First-principles data

## Ge(110), H-capped at every top Ge atom, with Br in place of 0.7 H per nm², reaction H(surface) + 1/2 Br2(g) → Br(surface) + 1/2 H2(g), 1.36 nm² cell
RPBE//r2SCAN+rVV10 results
remark: r2SCAN+rVV10 missed its lab check on metals
average ΔE of reaction over the coverage range from zero to the present coverage: -1.11 eV